DFT results

With M11, we obtain for YIn2AlN4 (Pm) a calculated energy band gap of 7.24 eV.

With PET-OMat-S (machine-learned potential), we obtain for BaCaZnBi2 (Cmc21, orthorhombic) a B_0 of 31 GPa.

With HSE12s, we obtain for hexagonal Pd2Ge (P-62m) (-3% biaxial strain in the (0001) plane) a cell volume per atom of 14.7 Å^3/atom.

Calculations on InGaZnO4 (IGZO) (R3m, rhombohedral) (pressure: 10 GPa) with PET-OMAD-S (machine-learned potential) yield a direction-averaged lattice contribution to the thermal conductivity at 300 K of 20.29 W/mK, a phonon thermal conductivity κ_ph in the plane normal to c at 300 K of 25.19 W/mK, a κ_L,c(300 K) of 10.47 W/mK and an average lattice thermal conductivity of the isotopically pure crystal at 300 K of 20.86 W/mK.